Simulation summary

Pd6GeSi2 (space group P-6), +1.5% biaxial strain in the (0001) plane / DFT-PBEsol (remark: doubtful: the k-mesh, or the interpolation on it, may be too coarse) / density of states N(E) averaged over approximately E_F ± 0.2 eV: 0.215 states/eV per atom
Ta3Nb3Ga4 (space group Amm2) / DFT-PBE / density of states N(E) averaged over approximately E_F ± 0.2 eV: 0.377 states/eV per atom